Relaxed structures from a DFT study of an O vacancy near the interface of HfO2/SiO2 on Si0.75Ge0.25(001) strained to Si

They can include metastable forms and reference structures, such as a clean host or a free molecule. Learned potentials proposed many of the starting structures, and made any amorphous part.

A reaction's end (Ge22H6Hf33O129Si100), relaxed in r2SCAN:
290
Lattice="10.8885 0 0 0 10.8885 0 1.0626 -0.3853 38.1647" pbc="T T T"
O 2.805 2.721 0.083
O 8.268 8.097 0.133
Si 4.011 3.817 0.235
Si 9.438 9.227 0.213
Si 1.554 1.706 0.324
Si 1.952 7.009 0.295
Si 4.021 9.344 0.287
Si 7.165 6.939 0.403
Si 7.46 1.756 0.488
Si 9.095 3.525 0.491
Ge 2.774 0.008 1.544
Si 0.194 8.081 1.506
Si 8.461 0.001 1.639
Si 5.629 2.716 1.613
Si 3.016 5.454 1.642
Ge 5.537 8.127 1.63
Ge 8.25 5.34 1.737
Ge 10.906 2.698 1.763
Si 4.24 1.321 2.942
Ge 1.502 4.156 2.997
Si 9.752 6.735 2.967
Si 1.466 9.468 2.971
Ge 6.964 9.56 2.971
Si 6.862 4.036 3.135
Si 4.278 6.754 3.109
Si 9.712 1.241 3.176
Si 5.552 -0.02 4.375
Ge 2.87 2.677 4.358
Si 8.286 2.654 4.429
Si 0.14 5.445 4.436
Si 2.85 8.141 4.371
Ge 8.338 8.099 4.351
Si 5.584 5.41 4.509
Si 0.195 10.782 4.47
Si 1.524 1.306 5.802
Si 6.913 1.304 5.755
Si 4.194 4.044 5.785
Si 9.67 4.034 5.781
Si 1.501 6.792 5.756
Si 6.969 6.765 5.821
Si 4.221 9.485 5.77
Si 9.676 9.458 5.776
Ge 8.286 -0.066 7.141
Ge 5.542 2.65 7.142
Si 2.895 -0.025 7.162
Si 11.027 2.663 7.16
Ge 2.836 5.414 7.161
Si 8.331 5.403 7.165
Si 5.583 8.123 7.167
Ge 10.995 8.078 7.171
Si 9.666 1.299 8.53
Si 1.469 4.037 8.546
Ge 6.929 4.044 8.543
Ge 1.493 9.502 8.537
Si 4.223 1.3 8.581
Si 9.634 6.731 8.592
Si 4.236 6.752 8.552
Si 6.938 9.456 8.562
Si 5.613 -0.055 9.925
Si 10.956 -0.078 9.915
Si 2.868 2.713 9.893
Si 5.558 5.394 9.939
Si 10.996 5.372 9.932
Ge 8.282 2.617 9.959
Ge 2.868 8.106 9.958
Si 8.28 8.106 9.958
Si 1.472 1.315 11.132
Si 4.23 4.033 11.338
Si 9.623 4.037 11.291
Si 6.898 6.746 11.303
Si 1.422 6.752 11.308
Si 4.289 9.489 11.284
Si 6.933 1.232 11.397
Si 9.615 9.468 11.371
Ge 2.868 0.022 12.512
Ge 10.968 2.563 12.548
Si 2.834 5.451 12.621
Si 5.58 2.619 12.727
Ge 8.249 5.386 12.709
Si 10.98 8.105 12.734
Ge 5.576 8.105 12.754
Si 8.255 10.758 12.842
Ge 1.481 3.995 13.853
Si 1.563 9.525 13.91
Si 4.219 1.242 14.064
Si 9.71 1.218 14.097
Si 6.92 3.943 14.129
Si 4.04 6.813 14.106
Si 9.597 6.777 14.147
Ge 6.969 9.367 14.404
H 6.721 6.66 14.885
Si 2.613 2.477 15.21
Si 10.856 5.152 15.203
Si 5.687 5.633 15.213
Si 8.673 2.881 15.34
Si 0.53 0.14 15.355
Si 3.207 8.695 15.351
Si 5 10.332 15.392
O 1.529 1.378 15.751
O 9.758 4.045 15.782
Si 8.304 7.834 15.875
H 0.768 5.751 16.291
O 3.088 3.313 16.523
O 8.2 2.143 16.72
H 7.379 6.997 16.663
H 5.191 -0.121 16.807
O 5.382 5.635 16.828
O 11.263 10.257 16.797
O 2.506 8.614 16.862
O 9.265 8.303 17.147
Si 1.393 9.412 17.755
O 6.546 3.641 17.983
Si 2.673 3.481 18.081
Si 7.912 2.788 18.177
O 1.141 4.056 18.219
Si 5.433 4.791 18.201
O 10.152 6.017 18.184
Si 9.967 7.613 18.438
O 9.286 3.566 18.613
O 3.912 4.392 18.637
O 0.517 8.34 18.6
O 2.807 2.054 18.808
Si 10.577 4.569 18.803
O 2.159 10.387 18.796
O 7.479 1.649 19.216
O 6.039 5.652 19.432
Si 2.192 0.856 19.686
O 9.083 7.803 19.816
O 0.666 1.317 20.036
O 6.738 10.141 20.146
Si 7.609 0.61 20.435
O 10.785 4.77 20.384
O 9.213 0.319 20.557
O 3.034 0.638 21.042
Si 6.437 5.242 20.951
Si 10.478 1.079 21.194
O 7.876 4.577 21.234
Si 9.239 8.038 21.415
Hf 6.046 8.859 21.464
O 5.317 4.212 21.56
O 6.426 6.708 21.668
O 3.284 5.801 21.814
O 10.387 9.015 21.799
O 7.18 1.225 21.855
O 10.091 2.455 22.045
Hf 9.764 4.502 21.986
O 4.2 8.269 22.039
O 7.889 8.611 22.227
O 2.901 3.181 22.324
Si 3.93 4.411 22.339
O 9.367 6.62 22.251
O 1.595 7.751 22.299
O 11.13 0.33 22.479
Si 3.056 7.23 22.522
O 5.44 10.317 22.744
Hf 3.209 1.075 22.959
O 11.334 4.847 23.305
Hf 0.748 9.279 23.297
Hf 7.616 6.666 23.493
O 2.644 9.996 23.451
Hf 6.631 0.874 23.724
O 4.958 1.994 23.758
O 1.645 1.853 23.9
O 3.883 4.644 23.997
O 6.509 5.036 23.973
Hf 10.485 1.578 24.099
O 8.9 4.893 24.107
O 8.46 2.02 24.18
O 3.383 7.246 24.199
O 5.919 7.641 24.21
Hf 1.896 3.865 24.332
Hf 4.483 9.223 24.289
O 11.503 7.859 24.818
O 10.674 -0.249 24.881
Hf 10.466 6.063 24.891
O 8.765 7.477 24.951
Hf 5.079 5.95 25.142
O 6.265 10.165 25.062
O 3.765 0.366 25.229
Hf 7.547 3.638 25.172
O 11.039 3.102 25.412
O 1.416 5.509 25.626
O 6.628 1.691 25.724
Hf 4.586 2.222 25.901
O 2.762 3.042 26.055
O 5.629 4.037 26.082
Hf 2.194 7.343 26.168
O 3.753 8.798 26.192
O 6.737 6.286 26.482
O 3.794 6.045 26.663
O 8.644 9.784 26.686
O 9.823 6.009 26.765
Hf 6.859 -0.234 26.93
Hf 8.331 7.599 26.946
Hf 10.56 10.447 26.939
O 1.494 0.797 27
O 1.312 9.138 27.028
O 8.031 3.772 27.07
Hf 3.056 10.493 27.07
O 9.959 1.475 27.192
Hf 0.966 2.733 27.305
O 4.731 0.897 27.523
O 6.532 8.824 27.721
Hf 6.537 4.923 28.045
O 1.977 6.92 28.229
O 9.999 7.947 28.19
O 7.303 1.138 28.363
O 10.422 3.926 28.361
Hf 8.908 2.509 28.541
O 2.268 3.795 28.473
O 4.933 3.663 28.588
Hf 3.4 5.478 28.643
O 8.049 6.177 28.706
Hf 9.979 5.862 28.912
O 5.246 6.388 29.003
O 2.794 9.734 29.031
O 10.646 10.344 29.021
Hf 0.855 8.519 29.137
Hf 5.625 1.887 29.362
O 0.94 1.872 29.5
Hf 5.781 8.327 29.544
O 7.317 3.472 29.563
O 5.438 10.485 29.82
O 3.751 1.513 30.05
O 11.096 6.936 30.274
O 9.299 1.889 30.435
Hf 2.372 2.969 30.351
O 2.929 5.112 30.53
O 7.39 8.182 30.525
Hf 10.915 0.492 30.738
Hf 3.638 10.368 30.681
O 9.544 4.671 30.892
O 4.42 8.47 31.048
O 0.916 9.362 31.046
O 5.86 2.51 31.398
Hf 7.94 3.242 31.553
O 1.958 0.854 31.748
O 1.062 3.691 31.798
Si 10.582 4.502 32.109
Si 7.713 8.391 32.093
O 3.504 3.375 32.225
O 7.074 4.925 32.221
Hf 11.165 7.867 32.3
O 9.887 0.085 32.425
O 2.393 7.213 32.413
O 9.174 7.83 32.361
O 7.466 9.943 32.448
Hf 2.517 5.182 32.603
Si 4.834 2.598 32.668
O 7.81 1.695 32.777
O 11.236 5.81 32.781
O 6.501 7.584 32.915
O 3.216 9.831 32.856
O 4.265 1.11 33.03
Si 8.411 0.234 33.064
Si 2.75 0.47 33.139
O 4.72 5.937 33.081
Hf 4.052 7.945 33.12
O 9.755 3.576 33.202
Si 6.368 5.93 33.235
O 5.429 3.312 34.01
O 11.182 8.709 34.098
O 1.911 0.766 34.448
O 2.437 5.165 34.563
O 8.256 0.04 34.685
O 7.167 5.816 34.652
Si 9.964 3.412 34.866
O 3.409 7.575 34.974
O 11.492 2.866 35.205
O 8.773 2.479 35.401
O 9.621 4.888 35.412
O 9.241 7.439 35.396
O 3.47 2.514 35.479
Si 5.096 2.77 35.53
Si 10.74 8.107 35.521
O 6.177 1.537 35.646
Si 1.936 1.939 35.578
Si 8.469 6.03 35.61
Si 2.426 6.411 35.59
Si 7.79 1.21 35.696
O 11.807 6.943 35.866
O 5.42 3.746 36.798
O 10.788 9.165 36.785
O 1.825 1.235 37.032
O 2.814 5.815 37.058
O 7.844 5.938 37.106
O 8.099 0.733 37.198
H 5.737 9.533 37.244
H 10.655 3.573 37.336
O 3.964 7.866 37.98

A reaction's end (Ge22H6Hf33O129Si100), relaxed in HSE06:
290
Lattice="10.8885 0 0 0 10.8885 0 1.0626 -0.3853 38.1647" pbc="T T T"
O 2.837 2.76 0.109
Si 4.042 3.853 0.239
O 8.306 8.136 0.155
Si 9.473 9.265 0.214
Si 1.592 1.741 0.343
Si 1.993 7.062 0.302
Si 4.059 9.392 0.291
Si 7.199 6.982 0.412
Si 7.491 1.797 0.508
Si 9.125 3.562 0.507
Si 0.238 8.135 1.513
Si 8.508 0.046 1.646
Ge 2.821 0.055 1.56
Si 5.668 2.771 1.628
Si 3.064 5.506 1.643
Ge 5.576 8.179 1.637
Ge 8.293 5.387 1.746
Ge 0.056 2.749 1.773
Si 4.286 1.373 2.952
Ge 1.546 4.213 2.998
Si 9.8 6.787 2.969
Si 1.508 9.52 2.982
Ge 7.008 9.613 2.976
Si 6.904 4.091 3.147
Si 4.326 6.804 3.119
Si 9.756 1.289 3.183
Si 5.602 0.04 4.38
Ge 2.918 2.737 4.36
Si 8.337 2.713 4.431
Si 0.19 5.505 4.439
Si 2.902 8.199 4.374
Ge 8.388 8.155 4.351
Si 0.249 -0.046 4.478
Si 5.641 5.475 4.523
Si 1.576 1.37 5.81
Si 6.964 1.368 5.752
Si 4.245 4.108 5.781
Si 9.723 4.095 5.784
Si 7.03 6.832 5.837
Si 1.553 6.855 5.753
Si 4.272 9.55 5.774
Si 9.726 9.518 5.77
Ge 8.343 0.001 7.13
Ge 5.598 2.72 7.137
Si 2.954 0.046 7.17
Si 11.085 2.735 7.165
Ge 2.892 5.482 7.155
Si 8.402 5.471 7.177
Ge 11.053 8.149 7.164
Si 5.64 8.199 7.174
Si 9.721 1.365 8.52
Si 1.535 4.109 8.548
Ge 6.983 4.116 8.539
Si 4.293 6.82 8.544
Ge 1.548 9.57 8.538
Si 4.281 1.38 8.584
Si 9.717 6.803 8.601
Si 6.994 9.545 8.563
Si 5.68 0.047 9.931
Si 11.016 0.002 9.909
Ge 8.337 2.684 9.943
Si 2.94 2.801 9.901
Si 5.61 5.468 9.933
Si 11.1 5.46 9.948
Si 8.344 8.187 9.934
Ge 2.929 8.172 9.953
Si 1.539 1.399 11.117
Si 9.696 4.109 11.242
Si 6.961 6.83 11.265
Si 9.671 9.543 11.35
Si 4.346 9.573 11.253
Si 6.981 1.349 11.423
Si 4.299 4.123 11.364
Si 1.547 6.812 11.363
Ge 2.941 0.105 12.49
Ge 11.044 2.672 12.518
Ge 8.323 5.458 12.635
Si 2.996 5.551 12.731
Ge 5.644 8.201 12.703
Si 11.043 8.177 12.702
Si 8.307 -0.048 12.81
Si 5.654 2.764 12.789
Ge 1.544 4.092 13.866
Si 1.619 9.597 13.858
Si 9.744 1.332 14.024
Si 4.27 1.331 14.056
Si 9.647 6.83 14.074
Si 6.998 4.162 14.175
Si 4.283 6.932 14.216
Ge 6.982 9.46 14.346
Si 2.622 2.506 15.195
Si 10.883 5.225 15.208
Si 0.518 0.209 15.25
Si 8.708 2.97 15.303
Si 6.084 5.988 15.446
Si 3.214 8.774 15.352
Si 5.021 10.414 15.384
Si 7.989 7.595 15.595
O 1.546 1.393 15.711
O 9.815 4.093 15.783
H 0.755 5.852 16.309
O 3.087 3.299 16.531
O 8.207 2.169 16.639
O 11.114 10.294 16.649
H 5.279 -0.04 16.788
O 2.391 8.676 16.808
O 5.427 5.67 16.929
O 8.617 7.801 17.133
Si 1.171 9.4 17.631
O 6.554 3.593 17.973
Si 7.909 2.717 18.131
Si 2.657 3.405 18.082
O 1.139 4.009 18.232
Si 5.434 4.721 18.23
O 10.071 5.883 18.184
Si 9.676 7.442 18.327
O 11.044 8.306 18.257
O 9.29 3.438 18.621
O 2.725 1.939 18.745
O 3.919 4.279 18.651
Si 10.556 4.466 18.812
O 1.86 10.306 18.79
O 7.455 1.543 19.12
H 5.143 8.484 19.235
O 6.013 5.549 19.487
H 5.012 7.779 19.481
Si 2.056 0.787 19.651
O 8.966 7.705 19.789
O 0.58 1.342 20.053
O 6.697 10.107 20.134
Si 7.55 0.58 20.404
O 10.745 4.684 20.388
O 9.147 0.297 20.576
O 2.92 0.557 20.992
Si 6.397 5.158 21.007
Si 10.407 1.054 21.211
O 7.834 4.504 21.285
Si 9.182 7.969 21.378
Hf 5.996 8.787 21.413
O 5.275 4.135 21.604
O 6.367 6.636 21.695
O 10.351 8.927 21.748
O 7.091 1.23 21.799
O 3.266 5.755 21.832
Hf 9.73 4.462 22.002
O 10.043 2.414 22.085
O 4.174 8.222 22.113
O 9.312 6.565 22.236
O 7.836 8.546 22.188
O 2.844 3.14 22.318
O 1.572 7.701 22.295
Si 3.884 4.354 22.36
O 11.05 0.269 22.476
Si 3.022 7.174 22.551
O 5.421 10.251 22.711
Hf 3.127 1.021 22.912
O 11.288 4.813 23.32
Hf 0.696 9.223 23.271
O 2.587 9.955 23.432
Hf 7.571 6.626 23.503
Hf 6.575 0.838 23.673
O 4.88 1.917 23.719
O 1.588 1.809 23.877
O 3.837 4.579 24.014
O 6.472 4.992 23.993
Hf 10.438 1.527 24.112
O 8.859 4.856 24.118
O 8.41 1.966 24.174
O 3.339 7.181 24.219
O 5.881 7.585 24.245
Hf 1.84 3.817 24.345
Hf 4.453 9.174 24.267
O 11.468 7.815 24.807
Hf 10.424 6.026 24.901
O 10.64 10.59 24.884
O 8.729 7.433 24.954
O 6.221 10.14 25.038
O 3.71 0.316 25.222
Hf 7.5 3.591 25.181
Hf 5.04 5.895 25.164
O 11.004 3.048 25.418
O 1.37 5.468 25.632
O 6.565 1.662 25.677
Hf 4.529 2.169 25.855
O 2.709 2.993 26.057
O 5.581 3.987 26.098
Hf 2.157 7.303 26.17
O 3.704 8.762 26.172
O 6.7 6.245 26.499
O 3.753 6.011 26.678
O 8.606 9.752 26.681
O 9.783 5.983 26.776
Hf 6.822 -0.26 26.903
Hf 10.527 10.411 26.943
O 1.454 0.756 27.012
Hf 8.297 7.565 26.952
O 1.277 9.102 27.03
O 7.982 3.734 27.076
Hf 3.019 10.454 27.061
O 9.928 1.439 27.199
Hf 0.936 2.694 27.323
O 4.688 0.884 27.502
O 6.499 8.811 27.719
Hf 6.509 4.899 28.068
O 1.943 6.889 28.231
O 9.97 7.918 28.187
O 7.255 1.121 28.334
O 10.382 3.893 28.363
Hf 8.87 2.475 28.539
O 2.238 3.771 28.484
O 4.905 3.669 28.642
Hf 3.377 5.454 28.659
O 8.023 6.154 28.717
Hf 9.955 5.838 28.912
O 5.216 6.384 29.011
O 2.771 9.701 29.028
O 10.622 10.312 29.025
Hf 0.83 8.493 29.134
Hf 5.591 1.862 29.36
O 0.92 1.85 29.518
O 7.297 3.441 29.571
Hf 5.764 8.323 29.551
O 5.399 10.472 29.81
O 3.726 1.492 30.058
O 11.065 6.919 30.274
O 9.265 1.848 30.428
Hf 2.354 2.954 30.364
O 2.888 5.089 30.541
O 7.377 8.209 30.533
Hf 10.89 0.466 30.74
Hf 3.601 10.35 30.68
O 9.542 4.625 30.918
O 0.904 9.34 31.042
O 4.41 8.468 31.056
O 5.854 2.472 31.406
Hf 7.927 3.218 31.559
O 1.945 0.827 31.761
O 1.063 3.665 31.828
Si 10.583 4.474 32.132
Si 7.715 8.391 32.099
O 3.511 3.369 32.222
O 7.072 4.9 32.245
Hf 11.162 7.845 32.3
O 9.881 0.076 32.437
O 2.398 7.195 32.422
O 9.172 7.827 32.354
O 7.468 9.932 32.49
Hf 2.517 5.168 32.62
Si 4.829 2.579 32.674
O 7.818 1.686 32.797
O 11.242 5.791 32.776
O 6.509 7.57 32.91
O 3.212 9.822 32.861
O 4.249 1.102 33.042
Si 8.415 0.228 33.09
O 4.733 5.935 33.104
Hf 4.057 7.936 33.121
Si 2.742 0.456 33.151
O 9.774 3.565 33.241
Si 6.381 5.922 33.25
O 5.427 3.291 34.013
O 11.185 8.694 34.095
O 1.918 0.767 34.466
O 2.442 5.184 34.581
O 8.269 0.047 34.713
O 7.189 5.827 34.663
Si 9.984 3.412 34.899
O 3.422 7.592 34.978
O 11.509 2.864 35.242
O 8.796 2.478 35.431
O 9.627 4.886 35.44
O 9.264 7.441 35.41
O 3.486 2.509 35.498
Si 5.109 2.767 35.539
Si 10.758 8.116 35.529
Si 1.954 1.934 35.599
Si 8.486 6.04 35.626
Si 2.445 6.433 35.602
Si 7.807 1.219 35.722
O 6.196 1.544 35.665
O 11.829 6.964 35.886
O 5.439 3.753 36.797
O 10.81 9.184 36.783
O 1.864 1.238 37.056
O 2.846 5.862 37.073
O 7.865 5.975 37.123
O 8.11 0.762 37.231
H 5.772 9.581 37.25
H 10.678 3.608 37.351
O 4 7.918 37.987

A reaction's end (Ge22H6Hf33O129Si100), relaxed in HSE06:
290
Lattice="10.8885 0 0 0 10.8885 0 1.0626 -0.3853 38.1647" pbc="T T T"
O 2.806 2.712 0.108
Si 4.01 3.806 0.249
O 8.271 8.093 0.16
Si 9.439 9.22 0.226
Si 1.558 1.696 0.337
Si 1.953 7.011 0.302
Si 4.02 9.343 0.299
Si 7.165 6.938 0.415
Si 7.455 1.75 0.506
Si 9.085 3.512 0.513
Si 0.196 8.076 1.517
Ge 2.775 0.003 1.562
Si 8.46 -0.007 1.648
Si 5.626 2.71 1.629
Si 3.015 5.451 1.644
Ge 5.534 8.122 1.641
Ge 10.903 2.69 1.772
Ge 8.246 5.334 1.751
Si 4.241 1.316 2.955
Ge 1.5 4.154 3
Si 9.755 6.729 2.974
Si 1.463 9.462 2.983
Ge 6.963 9.556 2.979
Si 6.858 4.03 3.147
Si 4.276 6.745 3.118
Si 9.71 1.231 3.184
Si 5.55 -0.026 4.382
Si 8.285 2.648 4.432
Ge 2.867 2.674 4.361
Si 0.138 5.439 4.441
Si 2.85 8.135 4.375
Ge 8.338 8.093 4.354
Si 5.582 5.405 4.518
Si 0.194 10.775 4.478
Si 1.521 1.302 5.804
Si 6.912 1.3 5.755
Si 4.191 4.04 5.788
Si 9.668 4.028 5.782
Si 1.5 6.787 5.756
Si 6.968 6.76 5.824
Si 4.22 9.48 5.772
Si 9.674 9.452 5.778
Ge 8.284 -0.071 7.14
Ge 5.54 2.645 7.141
Si 2.894 -0.029 7.161
Si 11.025 2.659 7.159
Ge 2.832 5.41 7.161
Si 8.331 5.397 7.164
Si 5.581 8.118 7.166
Ge 10.993 8.072 7.171
Si 9.665 1.296 8.526
Si 1.465 4.032 8.543
Ge 6.927 4.04 8.54
Si 4.235 6.748 8.548
Ge 1.492 9.498 8.534
Si 4.22 1.294 8.579
Si 9.632 6.724 8.591
Si 6.935 9.451 8.559
Si 5.611 -0.061 9.918
Si 10.953 -0.082 9.907
Si 2.865 2.71 9.886
Si 5.554 5.391 9.932
Si 10.995 5.367 9.928
Ge 8.28 2.612 9.954
Ge 2.869 8.102 9.955
Si 8.278 8.102 9.95
Si 1.469 1.312 11.118
Si 4.227 4.031 11.327
Si 9.622 4.035 11.283
Si 1.421 6.748 11.302
Si 6.894 6.744 11.29
Si 4.291 9.485 11.279
Si 6.93 1.225 11.389
Si 9.613 9.464 11.36
Ge 2.866 0.02 12.498
Ge 10.964 2.557 12.535
Si 2.838 5.451 12.612
Si 5.573 2.614 12.71
Ge 8.244 5.386 12.695
Ge 5.578 8.1 12.747
Si 10.976 8.1 12.72
Si 8.254 10.75 12.827
Ge 1.479 3.994 13.835
Si 1.561 9.518 13.891
Si 4.215 1.24 14.048
Si 9.705 1.21 14.081
Si 6.914 3.94 14.103
Si 4.044 6.811 14.1
Si 9.59 6.778 14.132
Ge 6.972 9.362 14.389
H 6.736 6.66 14.853
Si 2.606 2.471 15.193
Si 10.843 5.145 15.178
Si 5.701 5.634 15.197
Si 0.527 0.135 15.331
Si 8.66 2.875 15.313
Si 3.208 8.697 15.33
Si 5 10.33 15.367
O 1.521 1.372 15.717
O 9.739 4.04 15.738
Si 8.303 7.836 15.864
H 0.738 5.732 16.282
O 3.071 3.301 16.511
H 7.368 7.003 16.64
O 8.186 2.15 16.696
H 5.19 -0.126 16.782
O 5.413 5.622 16.813
O 2.516 8.628 16.843
O 11.267 10.254 16.772
O 9.255 8.298 17.143
Si 1.398 9.42 17.733
O 6.539 3.622 17.994
Si 2.665 3.485 18.065
Si 7.916 2.784 18.159
O 1.141 4.07 18.21
Si 5.437 4.783 18.189
O 10.161 6.027 18.185
Si 9.974 7.62 18.429
O 9.284 3.577 18.577
O 3.911 4.393 18.606
O 0.524 8.346 18.573
O 2.789 2.066 18.803
Si 10.575 4.572 18.792
O 2.154 10.398 18.777
O 7.511 1.635 19.195
O 6.034 5.64 19.425
Si 2.183 0.861 19.673
O 9.107 7.818 19.814
O 0.656 1.305 20.032
O 6.736 10.144 20.136
Si 7.609 0.609 20.425
O 10.765 4.75 20.373
O 9.208 0.314 20.572
Si 6.426 5.241 20.947
O 3.026 0.649 21.026
Si 10.475 1.075 21.195
O 7.861 4.58 21.243
Si 9.239 8.035 21.414
Hf 6.042 8.856 21.447
O 5.303 4.224 21.56
O 6.413 6.707 21.659
O 7.167 1.229 21.838
O 3.274 5.812 21.824
O 10.373 9.008 21.837
O 10.091 2.45 22.044
Hf 9.753 4.501 21.982
O 4.203 8.274 22.039
O 9.359 6.613 22.239
O 7.88 8.596 22.209
O 2.896 3.196 22.33
Si 3.922 4.425 22.344
O 1.601 7.77 22.302
O 11.131 0.332 22.478
Si 3.057 7.244 22.527
O 5.462 10.301 22.743
Hf 3.192 1.085 22.942
O 11.315 4.842 23.308
Hf 0.753 9.289 23.306
O 2.655 10.008 23.445
Hf 7.607 6.666 23.485
Hf 6.629 0.877 23.709
O 4.942 1.975 23.746
O 1.637 1.866 23.887
O 3.88 4.653 23.998
O 6.505 5.04 23.984
Hf 10.486 1.588 24.093
O 8.89 4.898 24.103
O 8.455 2.026 24.176
O 3.384 7.258 24.201
O 5.916 7.637 24.217
Hf 1.889 3.874 24.336
Hf 4.488 9.23 24.291
O 11.501 7.866 24.822
O 10.68 -0.232 24.884
Hf 10.458 6.07 24.886
O 8.758 7.468 24.945
O 6.264 10.179 25.063
O 3.76 0.365 25.242
Hf 7.54 3.643 25.178
Hf 5.078 5.95 25.152
O 11.043 3.098 25.414
O 1.409 5.52 25.614
O 6.619 1.704 25.703
Hf 4.578 2.217 25.884
O 2.757 3.044 26.049
O 5.622 4.038 26.09
Hf 2.192 7.348 26.171
O 3.745 8.806 26.19
O 6.732 6.289 26.492
O 3.786 6.053 26.666
O 8.65 9.788 26.684
O 9.819 6.018 26.762
Hf 6.868 -0.227 26.926
Hf 8.334 7.599 26.945
Hf 10.567 10.46 26.942
O 1.497 0.8 27.012
O 1.313 9.146 27.035
O 8.019 3.775 27.078
Hf 3.057 10.496 27.081
O 9.965 1.483 27.205
Hf 0.965 2.735 27.311
O 4.731 0.917 27.52
O 6.544 8.84 27.728
Hf 6.539 4.933 28.056
O 1.974 6.922 28.227
O 10.002 7.943 28.19
O 7.297 1.153 28.354
O 10.419 3.932 28.363
Hf 8.905 2.517 28.546
O 2.269 3.796 28.476
O 4.936 3.688 28.615
Hf 3.402 5.482 28.647
O 8.053 6.185 28.706
Hf 9.983 5.871 28.908
O 5.24 6.407 29.004
O 2.797 9.736 29.042
O 10.65 10.343 29.02
Hf 0.855 8.523 29.138
Hf 5.623 1.896 29.363
O 0.94 1.879 29.515
O 7.318 3.473 29.573
Hf 5.788 8.342 29.55
O 5.434 10.493 29.812
O 3.755 1.52 30.056
O 11.093 6.941 30.273
O 9.291 1.881 30.433
Hf 2.375 2.977 30.356
O 2.918 5.111 30.53
O 7.393 8.201 30.536
Hf 10.912 0.491 30.74
Hf 3.644 10.379 30.688
O 9.555 4.653 30.915
O 0.903 9.362 31.046
O 4.436 8.49 31.061
O 5.869 2.501 31.409
Hf 7.945 3.241 31.563
O 1.962 0.846 31.752
O 1.078 3.691 31.815
Si 10.596 4.494 32.128
Si 7.725 8.399 32.101
O 3.521 3.387 32.217
O 7.081 4.92 32.242
Hf 11.17 7.865 32.304
O 9.893 0.093 32.429
O 2.407 7.217 32.419
O 9.182 7.837 32.359
O 7.479 9.946 32.468
Hf 2.529 5.189 32.607
Si 4.838 2.598 32.672
O 7.827 1.699 32.788
O 11.252 5.81 32.775
O 6.519 7.586 32.92
O 3.224 9.837 32.861
O 4.258 1.115 33.029
Si 8.424 0.239 33.076
Si 2.75 0.47 33.144
O 4.738 5.951 33.092
Hf 4.063 7.951 33.127
O 9.784 3.576 33.231
Si 6.384 5.936 33.247
O 5.422 3.303 34.02
O 11.178 8.701 34.106
O 1.914 0.77 34.452
O 2.45 5.18 34.566
O 8.27 0.045 34.696
O 7.181 5.825 34.663
Si 9.981 3.408 34.892
O 3.424 7.585 34.98
O 11.505 2.863 35.239
O 8.794 2.47 35.418
O 9.622 4.879 35.438
O 9.256 7.429 35.414
O 3.479 2.497 35.496
Si 5.102 2.758 35.54
Si 10.75 8.104 35.532
O 6.192 1.536 35.647
Si 1.946 1.927 35.595
Si 8.478 6.028 35.627
Si 2.443 6.422 35.594
Si 7.802 1.211 35.707
O 11.827 6.953 35.873
O 5.422 3.724 36.814
O 10.791 9.154 36.801
O 1.843 1.214 37.042
O 2.825 5.826 37.062
O 7.846 5.944 37.117
O 8.096 0.74 37.213
H 5.735 9.533 37.258
H 10.635 3.556 37.354
O 3.958 7.873 37.997
